With r2SCAN+rVV10, we obtain for the Ru(0001)–1L antimonene interface a unrelaxed work of separation of 1.90 J/m², a spacing of 2.41 Å, a work function of the contact of 5.12 eV and a change of vacuum level on adding the sheet of -0.690 eV. Calculations on orthorhombic Nb1 Ni6 W1 (space group Pmm2) with DFT-r2SCAN yield a calculated band gap of 0.0 eV. Calculations on a film of cubic VTc(110) on cubic InP(110) with r2SCAN+rVV10 yield a shortest distance across of 2.32 Å and an interface dipole of 0.809 eV. With r2SCAN with HSE06 band edges, we obtain for Hf3Ag on amorphous ZrO2 (remark: a learned potential made the glass; doubtful) a hole barrier of 4.19 eV. With r2SCAN+rVV10, we obtain for a film of tetragonal Hf3Te2(001) on cubic TiN(100), fit 2 a work of separation of 0.661 J/m², a shortest distance across of 3.16 Å and a contact potential of 1.37 eV. Calculations on hexagonal C(0001) on top of tetragonal InGaAs2(100) [zincblende (110)] with r2SCAN+rVV10 with HSE06 band edges (remark: this method failed a lab check: a barrier's change between two metals on one substrate) yield an electron barrier of 0.0644 eV and a hole barrier of 0.495 eV. With DFT-r2SCAN, we obtain for Bi3Hf on amorphous Al2O3 (remark: a learned potential made the glass; this method failed a lab check: effective work function on HfO₂) an effective work function of 4.09 eV. With r2SCAN+rVV10, we obtain for a film of cubic NiMnSb(110) on orthorhombic Zn2SnO4(010) [spinel (110)] (remark: this method failed a lab check: work of separation) a work of separation of 2.22 J/m². With r2SCAN+rVV10 with HSE06 band edges, we obtain for a cubic NaCl(110)/cubic GaSb(110) heterostructure, fit 2 a valence offset (film less substrate) of -3.96 eV and a conduction offset (film less substrate) of 2.12 eV. With r2SCAN+rVV10 with HSE06 band edges, we obtain for a tetragonal InGaSb2(100) [zincblende (110)]/cubic NaF(100) heterostructure, fit 2 a valence offset (film less substrate) of 4.91 eV and a conduction offset (film less substrate) of -3.81 eV. With r2SCAN+rVV10 with HSE06 band edges, we obtain for the MgF2(110) (rutile type)–Au(111) interface an electron barrier of 3.73 eV. Calculations on the CdBr2/BiTeBr vdW heterojunction with HSE06 with r2SCAN's spin-orbit shift yield a calculated lower sheet's gap of 1.41 eV and a calculated upper sheet's gap of 4.38 eV.